Simulation summary

Task: estimate the r²SCAN+rVV10 result for Zr5Si3(10-11) [P6_3/mcm] deposited on RbHoSe2(10-14) [R-3m] (remark: this method failed a lab check: work of separation).
Answer: work of separation 1.37 J/m²